Q: What does r2SCAN meta-GGA give for Co<sub>2</sub>Ni (space group Pnma, orthorhombic)?
A: The Co 3d partial density of states at the Fermi level per eV per Co atom is 0.76 and the Ni 3d partial density of states at the Fermi level per eV per Ni atom is 0.71.